1. B2NP (space group P-4m2), neutral P-on-N antisite, 64-atom cell: r2SCAN+D4 computed widest gap near the Fermi level 1.365 eV, computed gap between filled and empty levels 1.365 eV
2. BiSeO (space group #139), substitutional N on the O site (N_O), 1 in 10: DFT-HSE06 computed widest gap near the Fermi level 1.136 eV, computed gap between filled and empty levels 0.000 eV
3. Ca2Hf3O8 (space group #12), (100) surface plane, 10.5 Å film: MACE-MPA-0 (machine-learned potential) surface energy 0.75 J/m²
4. TiFe2Zn20 (space group #227): SevenNet-0 (machine-learned potential) bulk modulus 95 GPa
5. Co3Ni8 (space group #12), (100) surface plane, 7.5 Å film: EAM (force field) surface energy 2.74 J/m²
6. ScHfTe4 (space group P2/m), sheet, 3 layers: r2SCAN+D3(BJ) density of states within about 0.2 eV of the Fermi level 0.346 states/eV per atom
7. fct CoPt, substitutional In on the Pt site (In_Pt), 1 in 16: optPBE-vdW density of states within about 0.4 eV of the Fermi level 1.252 states/eV per atom, spin polarisation near the Fermi level -62.44 %, net spin moment of the cell 34.59 μB, largest spin moment on one atom 1.862 μB
8. AlGa3Te2SSe (space group #8): rev-vdW-DF2 density 4.589 g/cm³, mean distance to the nearest neighbour 2.488 Å, lattice constant a 33.79 Å, lattice constant b 3.906 Å, lattice constant c 6.730 Å, β of the conventional cell 101.0 °
9. ScAgHfSe4 (space group #74): DFT-r2SCAN computed band gap 0.65 eV
10. Nb4CrN5 (space group #87), (001) surface plane, 8.6 Å film: DFT-PBEsol density of states within about 0.2 eV of the Fermi level 0.461 states/eV per atom, spin polarisation near the Fermi level 1.55 %, largest spin moment on one atom 2.368 μB
11. Pd4Au4Bi, thin film exposing the (100) face, about 9 Å thick (on the ordered crystal's own axes), with Li for the outermost Au: DFT-PBEsol work function 4.17 eV
12. Mg3Ir2CuIn3 (space group #189), (10-10) surface plane, 6.6 Å film: DFT-HSE06 computed band gap 0.00 eV
13. SrAg5In (space group #119): SevenNet-0 (machine-learned potential) (remark: without LO-TO splitting) highest zone-center phonon 165 cm⁻¹
14. LuGe (space group P21/m): SOGGA computed band gap 0.00 eV
15. Pb4SSe3 (space group #123), substitutional As on the Se site (As_Se) (site 2 of 2), 1 in 12: DFT-HSE06 computed widest gap near the Fermi level 0.426 eV, computed gap between filled and empty levels 0.000 eV
16. Ca2Ni (space group Cmcm), (001) surface, 7.9 Å film: DFT (LDA) density of states within about 0.2 eV of the Fermi level 0.841 states/eV per atom